4H-carborundum, F(i)–O(i), 4H polytype, charge 0, spin 1/2, about Cs symmetry, nucleus: F with 2 Si at 1.80 to 2.06 Å, part of the defect, 2.09 Å from the atom with the most spin
functional: DD-PBE0 on HSE06 geometries
remark: this charge is never the stable one
isotropic ¹⁹F hyperfine coupling constant: 164 MHz
axial component b of the fluorine-19 hyperfine interaction (A∥ = a_iso + 2b): 66.8 MHz
net spin within the atom's Voronoi cell: 0.040 electrons

low quartz (silicon(IV) oxide), As(Si)–F(i), charge -1, spin 1/2, about C1 symmetry, nucleus: F with 1 As at 1.84 Å, part of the defect, 1.84 Å from the atom with the most spin
functional: r2SCAN on HSE06 geometries
remark: this charge is never the stable one; in a test radical the isotropic part was over 25% off the all-electron value
isotropic ¹⁹F hyperfine coupling constant: 322 MHz
axial component b of the fluorine-19 hyperfine interaction (A∥ = a_iso + 2b): 164 MHz

monoclinic hafnium(IV) oxide (#14), F(O)–N(i), charge +1, spin 1/2, on the O site with 3 Hf at a mean 2.08 Å, about C1 symmetry, nucleus: F with 3 Hf at 2.15 to 2.26 Å and 1 O at 2.45 Å, part of the defect, 2.54 Å from the atom with the most spin
functional: PBEsol on HSE06 geometries
remark: this charge is never the stable one; in a test radical the isotropic part was over 25% off the all-electron value
isotropic ¹⁹F hyperfine coupling constant: 1.95 MHz
axial component b of the fluorine-19 hyperfine interaction (A∥ = a_iso + 2b): 6.79 MHz

monoclinic indium gallium zinc oxide (InGaZnO4) (#10), F(i)–H(i), Ga and Zn ordered in rows, charge +1, spin 1/2, about C1 symmetry, nucleus: F with 2 Zn at 1.96 to 1.99 Å, 1 Ga at 2.02 Å and 1 H at 2.08 Å, part of the defect, 4.31 Å from the atom with the most spin
functional: r2SCAN on HSE06 geometries
remark: a lower, rearranged state exists; in a test radical the isotropic part was over 25% off the all-electron value
isotropic ¹⁹F hyperfine coupling constant: 33.4 MHz
axial component b of the fluorine-19 hyperfine interaction (A∥ = a_iso + 2b): 32.3 MHz

diamond cubic Si (Fd-3m), Au on Si's site next to interstitial F, charge +1, spin 1/2, about Cs symmetry, nucleus: F with 1 Si at 1.62 Å, part of the defect, 3.19 Å from the atom with the most spin
functional: PBEsol on HSE06 geometries
remark: rough, as it's sensitive to the k-mesh; in a test radical the isotropic part was over 25% off the all-electron value
isotropic ¹⁹F hyperfine coupling constant: -4.21 MHz
axial component b of the fluorine-19 hyperfine interaction (A∥ = a_iso + 2b): 2.11 MHz